Simulation summary

RhInBi in Fmmm, No. 69 | r2SCAN meta-GGA | D_calc: 11.03 g/cc | cohesive energy E_c: 3.57 eV/atom | density of states at the Fermi energy: 0.566 per eV per atom
Hf2S (dihafnium sulfide) in P63/mmc, No. 194 | r2SCAN+rVV10 | D_calc: 11.22 g/cc | energy relative to competing phases: -39 meV/atom | cohesive energy E_c: 6.68 eV/atom | density of states at the Fermi energy: 0.37 per eV per atom; vs measured: density 11 g/cm³ (x-ray)
CsRbNi12In14 in P2/m, No. 10 | r2SCAN+rVV10 | D_calc: 7.49 g/cc | energy relative to competing phases: 12 meV/atom | cohesive energy E_c: 3.70 eV/atom | density of states at the Fermi energy: 0.42 per eV per atom
NbFeSb in F-43m | r2SCAN meta-GGA | D_calc: 8.64 g/cc | energy relative to competing phases: -19 meV/atom | cohesive energy E_c: 4.80 eV/atom
TiO in P-62m | r2SCAN+U | D_calc: 5.06 g/cc | energy relative to competing phases: 13 meV/atom | density of states at the Fermi energy: 0.10 per eV per atom; vs measured: TiO (NaCl type, Fm-3m): density 4.93 g/cm³ (vacancies on both sublattices)
HoNbO4 (holmium niobate) in C2/c, No. 15 | r2SCAN meta-GGA | D_calc: 7.35 g/cc | energy relative to competing phases: -117 meV/atom
K2W7S16 in Pc, No. 7 | r2SCAN+rVV10 | D_calc: 4.97 g/cc | energy relative to competing phases: 62 meV/atom | cohesive energy E_c: 5.31 eV/atom
V6Cu7Al in C2/m, No. 12 | r2SCAN meta-GGA | D_calc: 7.25 g/cc | energy relative to competing phases: 63 meV/atom | cohesive energy E_c: 4.22 eV/atom | density of states at the Fermi energy: 0.64 per eV per atom
cubic mercuric telluride | DFT-LDA | D_calc: 8.18 g/cc | energy relative to competing phases: -128 meV/atom | density of states at the Fermi energy: 0.01 per eV per atom; vs measured: density 8.079 g/cm³ (single crystal, 290 K)
W5Ge2 in I4/mmm, No. 139 | r2SCAN meta-GGA | D_calc: 16.32 g/cc | cohesive energy E_c: 6.73 eV/atom | density of states at the Fermi energy: 0.329 per eV per atom
La11TcTe12S6 in Cm, No. 8 | r2SCANh | D_calc: 5.65 g/cc | energy relative to competing phases: 102 meV/atom
TiAl2Si in I-4m2, No. 119 | r2SCAN meta-GGA | D_calc: 3.69 g/cc | energy relative to competing phases: 17 meV/atom | cohesive energy E_c: 4.55 eV/atom | density of states at the Fermi energy: 0.22 per eV per atom